hafnium molybdenum silicide (HfMoSi) (#62); r2SCAN, for the best-conducting or the mean polarisation; energy of the lowest plasmon for the best-conducting or the mean polarisation 20.93 eV
barium magnesium phosphide (BaMg₄P) (#65); r2SCAN, for the best-conducting or the mean polarisation; energy of the lowest plasmon for the best-conducting or the mean polarisation 11.13 eV
Nb-Mo compound NbMo₅ (#164), wavelength: 633, thickness: 10; r2SCAN, for the best-conducting or the mean polarisation (remark: above a zero of ε1 at 1.99 eV that is too damped to count); energy of the lowest plasmon for the best-conducting or the mean polarisation 11.19 eV
Li-Mg-Pt-Al compound LiMgPtAl (#216); r2SCAN, for the best-conducting or the mean polarisation; energy of the lowest plasmon for the best-conducting or the mean polarisation 6.89 eV